## gaseous NbMe, name: methylniobium
ωB97M-V//ωB97X-D3(BJ) results
remark: a ground state's spin is unsure
energy of the relaxed anion relative to the anion at the neutral geometry: 0.00 eV